Simulation summary

cubic ZnSi23 in No. 223 by r²SCAN → energy above hull 124 meV/atom, cohesive energy 4.41 eV/atom, density 2.23 g/cm³
hexagonal Hf2PdP2 in No. 194 by r²SCAN → electrons per atom (filled shells, Hf 5d) 3.1, band centre from the Fermi level (filled shells, Hf 5d) -3.48 eV, electrons per atom (filled shells, Pd 4d) 9.0, band centre from the Fermi level (filled shells, Pd 4d) -4.99 eV, electrons per atom (filled shells, P 3p) 3.8, band centre from the Fermi level (filled shells, P 3p) -4.83 eV
La2CoNi in R3m by r2SCAN+rVV10 → states at the Fermi level per eV per atom of its element (La 5d) 0.92, states at the Fermi level per eV per atom of its element (La 4f) 0.068, states at the Fermi level per eV per atom of its element (Co 3d) 0.69, states at the Fermi level per eV per atom of its element (Ni 3d) 0.38
hexagonal CaMo6Te6 in No. 174 by r2SCAN+rVV10 → interband ε2 (3 eV) 18, interband ε2 (5 eV) 13
monoclinic Pd3Te2Se2 in No. 12 by r²SCAN → width of hyperbolic range 0.00 eV, mean interband ε2 from 800 to 2500 nm 56
triclinic Cs2Ce3Br8 in No. 2 by r2SCAN+U → electron mass (at 4° from a) 1.4 m_e, electron mass (along b) 24 m_e
trigonal Cs3Na2UCl9 in No. 164 by r2SCAN+U → nearest neighbours (Na–Cl) 2.63 Å, nearest neighbours (U–Cl) 2.63 Å, nearest neighbours (Cs–Cl) 3.46 Å
trigonal BaSrH3Br in No. 156 by r2SCAN shifted to the HSE06 gap → onset of direct absorption at 1 per μm 3.49 eV, calculated onset above band gap 0.46 eV, onset of direct absorption at 10 per μm 3.72 eV, direct absorption at 589 nm 0.00 per μm, efficiency of an ideal solar cell 0.5 μm thick by direct absorption 1.5 %
monoclinic Li3Co3FeO8 in No. 12 by r2SCAN+U → hole mass (at 16° from the normal to the bc plane) 3.1 m_e, hole mass (along b) 5.1 m_e, hole mass (at 16° from c) 6.2 m_e
tetragonal ordered BaAu2In0.5Ga1.5 in No. 115 by r²SCAN → interband ε2 (3 eV) 5.9, interband ε2 (5 eV) 6.3
cubic Co3CdN in No. 221 by r²SCAN → unscreened plasma energy of free electrons 3.39 eV, lowest plasmon 11.48 eV, plasmonic quality −ε1/ε2 at 633 nm 0.04, sunlight absorbed by an opaque piece 51 %, daylight through a 10 nm film 34 %, mean interband ε2 from 800 to 2500 nm 21
φ-AgIn2 in I4/mcm by r²SCAN → unscreened plasma energy of free electrons 8.15 eV, least unscreened plasma energy over polarisations 7.97 eV, lowest plasmon 10.47 eV, plasmonic quality −ε1/ε2 at 633 nm 1.5, sunlight absorbed by an opaque piece 16 %, daylight through a 10 nm film 18 %